{"formula": "Σ3 (112)[11̄0] symmetric tilt CSL boundary in CsCl-type RhAl with Rh substituted by Ge", "case": "most open Rh substitutional site, solute coverage 1/0.87 nm⁻²", "xc": "DFT-r2SCAN", "remark": "not checked against measurements", "segregation energy from a substitutional site in bulk RhAl (negative if bound) [eV]": -0.63}